First-principles data

crystal & space group & case & theory & remark & result \\
\hline
the aqueous cleavage of the Si-F bond of Si(SiH3)3-F (a cluster model of silicon after a halogen's etch) by water & - & 6 further explicit waters, in pure water, associative path & LC-ωPBE-D3(BJ)/SMD//B3LYP-D4 & this method missed its lab check & ΔG of the adduct intermediate with respect to the separate reactants at 25 °C 51.1 kJ/mol \\
vapor-phase exchange reaction of MoI₄ with SiH₃N(CH₃)₂ yielding Mo(N(CH₃)₂)I3 and SiH₃I & - & - & PW6B95-D3(BJ)//ωB97X-D3(BJ) & not checked against measurements & heat of reaction ΔH at 298 K -3.6 kJ/mol \\
m-HfO₂(1̄11), bare before treatment, with S on O sites at 6.9 nm⁻² & - & recoil ejection of HfS from the surface, collective kick of the HfS unit (shared ligands in) along the surface normal, outward, 4 Hf–S and 1 S–Hf bonds to the surface, Hf at −1.21 Å relative to the highest atom, 1.31 nm² cell, 0 K & DFT (r2SCAN) & not checked against measurements & neutral HfS removal energy at frozen geometry 12.96 eV \\
adsorbate-free Co(0001) & - & Si atom (in C5H16NSi2; bonded to N and 2 C, and to Co of the surface) of reacted SiMe3(NHSiMe3) (split into C5H16NSi2 (on Co) and CH3 (on Co)), adsorbed at a surface density of 0.68 × 10¹⁴ per cm² & r2SCAN ΔSCF on r2SCAN+rVV10 geometries & not checked against measurements; other products may be lower & core-level Si 2p3/2 binding-energy shift (relative to Si bonded to N and 3 C in gaseous SiMe3(NHSiMe3), after adding the adsorbate-free surface's work function) -1.08 eV; initial-state part of the Si 2p3/2 shift (relative to Si bonded to N and 3 C in gaseous SiMe3(NHSiMe3), after adding the adsorbate-free surface's work function) 1.68 eV; final-state (screening) part of the Si 2p3/2 shift (relative to Si bonded to N and 3 C in gaseous SiMe3(NHSiMe3), after adding the adsorbate-free surface's work function) -2.76 eV \\
alpha-cristobalite SiO₂ (101) surface carrying 4.9 × 10¹⁴ single silanols/cm² & - & band of the umbrella of CH3 bonded to C (one mode per cell) at the reacting site after the step O-H* + Hf(MeCp)2Me(OMe) → O-Hf(MeCp)Me(OMe)* + MeCpH, cell area 1.6 nm² & rev-vdW-DF2 & such values missed their lab check in r2SCAN+rVV10; the product may have lower forms & harm. freq. 1364 1/cm \\
LaF₃ (0001) & - & ligand transfer F* + Zn(acac)2 → acac* + ZnF(acac), which hands acac to a top La atom (originally bonded to 9 F), 1.33 nm² surface cell & ωB97M-V//r2SCAN+rVV10 & not checked against measurements & reactant adsorption energy before reaction (negative means binding) -2.10 eV; reaction energy at infinite separation of both reactants and products 0.60 eV; ΔE_rxn (separated reactants → adsorbed products, before desorption) -1.35 eV; desorption energy of the volatile product 1.96 eV; ΔE (separated reactants → separated products, most stable surface structure found) 0.44 eV \\
β-gallium oxide & C2/m, no. 12 & substitutional Cd impurity at the Ga site (CdGa), Ga site, CN = 6 (O), d_avg = 2.00 Å, M = 2 μB (q = +1), 1 μB (q = 0) & DFT (r2SCAN) & such energies were too low in their lab check & vertical optical emission energy, conduction band to defect, charge +1 before capture 2.46 eV \\
wurtzite ZnO(0001) capacitor with short-circuited Mo(110) electrodes & - & 8 cation monolayers thick, bcc molybdenum strained to fit the film, single domain & PBEsol on r2SCAN+rVV10 geometries & the same calculation in r2SCAN+rVV10 missed its lab check; an interface reacted; carriers spilled into the film in r2SCAN+rVV10, so barriers and fields reflect a pinned band edge, not the interface; includes any change in the interface's bonding & n-type Schottky barrier for P away from the electrode relative to P toward it -0.04 eV \\
amorphous Ga-Zn oxide (Ga:Zn = 2:1) & - & Zn atom (bonded to 4 O at 1.90 to 2.00 Å), defect-free, quenched sample 4 & DFT (r2SCAN) & such values missed their lab check; a learned potential made the glass & ⁶⁷Zn quadrupolar coupling constant C_Q 16.6 MHz; ηQ 0.47 \\
clean GaN(101̄0) surface & - & reaction N2H4(g) → N2H3* + H* (dissociative adsorption; N2H3 goes to the Ga atom and H to the N atom) at two top atoms that face each other across a trough (bare Ga and bare N), 1.32 nm² surface cell & r2SCAN+rVV10 & - & net Bader charge of the reacting Ga atom at the saddle point 1.65 e; net Bader charge of the reacting H atom at the saddle point 0.50 e \\
AlSb (space group F-43m) doped with 5.4×10²⁰ cm⁻³ Si occupying 3.12% of the Sb sublattice & - & neutral dopants in a periodic supercell, lattice constants fixed at the undoped r2SCAN+rVV10 values, without SOC & LAK on r2SCAN geometries & the same calculation in HSE06 missed its lab check & hole optical mass 0.424 m0; Drude plasma frequency 1.32 eV \\
tantalum carbide (TaC) & Fm3̄m, no. 225 & substitutional La impurity at the Ta site (LaTa) & DFT (r2SCAN) & - & Bader charge on La 1.45 e; magnetic moment on the La atom 0 μB; relaxation volume 13.9 Å^3; shortest La-C interatomic distance 2.40 Å \\
amorphous In-Ga-Zn oxide (In:Ga:Zn = 2:1:1) & - & O atom (neighbours Ga at 1.84 Å (which has 4 O), Zn at 1.88 Å (4 O), In at 2.23 Å (4 O); 3.18 Å from the defect) at an O vacancy holding one H (charge -1; as H on metal; the missing O was bonded to 2 In and 1 Ga; nearest metals In at 2.0 Å, In at 2.1 Å, Ga at 2.1 Å, Zn at 2.7 Å and Zn at 3.2 Å) & LAK on r2SCAN geometries & such values missed their lab check; a learned potential made the glass; it may ionize in a larger cell; metals trap two of the electrons, and in HSE06 such forms are almost never as stable as charge +1 & oxygen-17 quadrupolar coupling C_Q 4.18 MHz; ηQ 0.86 \\
HZO (HfZrO₄) & Pc, no. 7 & substitutional Y impurity at the Hf site (YHf), polar orthorhombic phase, Hf and Zr in alternate (001) planes, charge +1, spin 1, about C1 symmetry, nucleus: Zr with 7 O at 2.06 to 2.24 Å, 4.21 Å from the atom with the most spin & PBEsol on HSE06 geometries & a lower, rearranged state exists; the defect's images may have set the spin's place; the isotropic part lacks core polarization & anisotropic component (A∥ − A_iso)/2 of the ⁹¹Zr hyperfine tensor -0.16 MHz \\
sinoite (disilicon dinitride oxide) & - & substitutional Ni impurity at the Si site (NiSi), charge -1, spin 3/2, about C1 symmetry, nucleus: O with 2 Si at 1.62 to 1.63 Å, 4.33 Å from the atom with the most spin & hybrid DFT (HSE06) & - & ¹⁷O HFC principal value Aii (lowest in magnitude) -0.33 MHz; oxygen-17 hyperfine interaction tensor eigenvalue with the middle absolute value -0.42 MHz; ¹⁷O A-tensor eigenvalue of largest magnitude -1.68 MHz; core-polarisation term of the isotropic ¹⁷O HFCC 0.30 MHz \\
amorphous 2:3:1 indium-gallium-zinc oxide & - & Zn atom (bonded to 5 O at 1.99 to 2.12 Å), quenched structure 3, no defects & DFT (r2SCAN) & such values missed their lab check; a learned potential made the glass & ⁶⁷Zn quadrupolar coupling constant C_Q 20.7 MHz; ηQ 0.47 \\